Task: estimate the PBEsol result for Pd<sub>2</sub>AuIn in P4/mmm.
Answer: average DOS within approximately ±0.2 eV of the Fermi level 0.182 states/eV per atom, average v<sub>F</sub> 6.210 10⁵ m/s, Voigt–Reuss–Hill shear modulus 61.51 GPa, Hill Young's modulus E<sub>H</sub> 164.3 GPa, elastic stiffness coefficient c<sub>11</sub> 227.5 GPa and elastic stiffness coefficient c<sub>12</sub> 127.0 GPa